crystal	space group	case	theory	calculated energy gap [eV]
NbLu2LiO6	R3	-	hybrid DFT (HSE06)	5.50
ZrHfBa2O6	Fm-3m	under 5 GPa pressure	DD-r2SCANH	5.75